Simulation summary

| compound | symmetry | case | functional | ionization energy [eV] |
|---|---|---|---|---|
| tetragonal ordered Ga0.8Al0.2P0.2As0.8(100) slab | I-4m2 | 8.0 Å thin film | r2SCAN+rVV10 | 5.37 |